harmonic transition-state theory on optB88-vdW//rev-vdW-DF2 run on splitting of SiH₃SiH₂* into SiH₃* + SiH₂* on the mixed nickel/silicon-terminated NiSi(111) surface (remark: the same calculation in rev-vdW-DF2 missed its lab check on barriers; the saddle has no imaginary mode on a rigid slab; an earlier saddle may be higher) finished: log10 of the forward rate constant in s⁻¹ at 200 °C = 8.6, log10 of the forward rate constant in s⁻¹ at 300 °C = 9.1, log10 of the forward rate constant in s⁻¹ at 400 °C = 9.5, log10 of the reverse reaction rate per site in s⁻¹ at unit coverages and 300 °C = 4.8
r²SCAN+rVV10 run on a shorted capacitor of polar (Pca21) Hf0.5Zr0.5O2 (001) between Mo(110) electrodes, 8 cation planes thick, ordered alloy, bcc Mo strained to fit the film, abrupt single-domain model, polarization counted from cubic fluorite, polarized from bottom to top, with one O moved from the film's outermost layer into the electrode at the bottom interface, one per 79 Å², neutral cell, planes counted from the interface that the polarization points away from (remark: not checked against measurements; the moved atom left the layer that it was put in) finished: mean QTAIM charge of the cations in cation plane 1 = 2.40 e, mean QTAIM charge of the cations in cation plane 2 = 2.67 e, mean QTAIM charge of the cations in cation plane 3 = 2.67 e, mean QTAIM charge of the cations in cation plane 4 = 2.67 e, mean QTAIM charge of the cations in cation plane 5 = 2.67 e, mean QTAIM charge of the cations in cation plane 6 = 2.67 e
r²SCAN-D4//ωB97X-D3(BJ) run on gas-phase dissociation BMe2(NMe2) → BMe2 + NMe2 (remark: not checked against measurements) finished: bond dissociation energy at 0 K = 4.87 eV
DFT-r2SCAN run on low-density non-crystalline InGaZnO₄ (mass density 4.75 g/cm³), Ga atom (bonded to 4 O; 2.95 Å from the defect) at interstitial H (charge -1; as a hydroxyl; nearest metals Zn at 2.6 Å, In at 2.7 Å, Ga at 2.7 Å, Zn at 2.8 Å and Ga at 2.9 Å) (remark: such values missed their lab check; a learned potential made the glass; metals trap two of the electrons, and in HSE06 such forms are almost never as stable as charge +1; includes a lasting rearrangement of the glass; the sign means little, as η is near 1) finished: C_Q(⁷¹Ga) = -21.6 MHz, quadrupole asymmetry parameter η = 0.91
PBE0-D3(BJ)//ωB97X-D3(BJ) run on the gas-phase dissociative electron attachment e⁻ + Ru(Me-amd)2 → Ru(Me-amd) + Me-amd⁻, Me-amd: N,N'-dimethylacetamidinato (remark: not checked against measurements; a ground state's spin is unsure) finished: thermodynamic threshold energy at 0 K = 2.87 eV
LDA on r²SCAN geometries run on PtAl2 [Fm-3m], slip by 1/2[1-10] on (110), between atomic planes 2.09 Å apart (remark: not checked against measurements) finished: unstable stacking fault energy γ_usf with relaxation only normal to the slip plane = 1462 mJ/m²
r²SCAN-D4//ωB97X-D3(BJ) run on gas-phase dissociative electron attachment e⁻ + SiMe2(NHSiMe3) → SiMe(NHSiMe3) + CH3⁻ (remark: not checked against measurements) finished: thermodynamic threshold energy at 0 K = 2.36 eV
r²SCAN+rVV10 run on Mg-substituted wurtzite ZnO (50% of all cation sites) with neighboring c-plane cation layers filled one by one, Zn₂₄Mg₂₄O₄₈ supercell, cell shape and volume relaxed to zero stress finished: calculated density = 4.310 g/cm3, effective polar phonon wavenumber perpendicular to c = 456 cm⁻¹, effective polar phonon frequency along c = 428 cm⁻¹